First-principles data

HfN(100) [Fm-3m]/MgTe(10-10) [P6_3mc] interface / r2SCAN+rVV10 (remark: this method failed a lab check: work of separation) / W_sep 0.750 J/m²
CuAu3(111) [Pm-3m]/CoSi2(111) [Fm-3m] interface / r2SCAN+rVV10 / W_sep 2.61 J/m² / minimum distance across the interface d_min 2.30 Å / contact potential difference -0.0984 eV
Ti(0001) [P6_3/mmc]/Ba2Bi2O5(100) [P2_1/c] interface / r2SCAN+rVV10 (remark: this method failed a lab check: work of separation) / W_sep 2.50 J/m²
TaS2(0001) [P6_3/mmc]/TaSi2(0001) [P6_422] interface / r2SCAN+rVV10 / W_sep 1.68 J/m² / minimum distance across the interface d_min 2.30 Å / contact potential difference 1.77 eV
P-3m1 MgCl2(0001) on P-3m1 Ag2BaS2(0001) / r2SCAN+rVV10 / W_sep 0.281 J/m² / minimum distance across the interface d_min 3.13 Å / interfacial dipole shift -0.425 eV
HfS3(001) [P2_1/m]/AlInP2(100) [P-4m2] [zincblende (110)] interface / r2SCAN+rVV10 / W_sep 0.369 J/m² / minimum distance across the interface d_min 2.09 Å / interfacial dipole shift -0.0899 eV
Cmcm La3TaO7(001) on R-3c LaAlO3(10-14) / r2SCAN+rVV10 / W_sep 1.82 J/m² / minimum distance across the interface d_min 1.86 Å / interfacial dipole shift -0.180 eV
Ti3Al(0001) [P6_3/mmc]/LaGa2(0001) [P6/mmm] interface / r2SCAN+rVV10 / W_sep 3.30 J/m² / minimum distance across the interface d_min 2.57 Å / contact potential difference 0.0412 eV